First-principles data

AgCuInGaSe4 (space group I-4, #82) ((100)-plane biaxial strain: +3%) was studied in PBEsol, where its computed Eg equals 0.00 eV.

Within r²SCAN, LuCoGa5 (space group P4/mmm, #123) (-1.6% strain applied along the [110] axis) is found to have an electronic DOS in a window of about ±0.2 eV centered on the Fermi energy of 0.252 states/eV per atom, a strain energy Es of 1.890 meV atom⁻¹ and a σ_uniaxial (tensile > 0) of -2.318 GPa.